Simulation summary

[DFT (r2SCAN)] trigonal Ga₂Pt₂YBa [P3̄m1]: zz component of the Ga electric-field-gradient tensor in its principal axis system = 14.5 ×10²¹ V/m², η of the EFG at Ga = 0.00, Ga quadrupolar coupling constant C_Q (absolute value) = 60.2 MHz, position of the highest-frequency peak in the gallium NQR spectrum = 30.1 MHz
[DFT (r2SCAN)] monoclinic Ga₂Au₄Ag₃ [C2/m]: ε_1 at 633 nm = -19, absorptive part ε_2 of the complex permittivity for 633 nm light = 10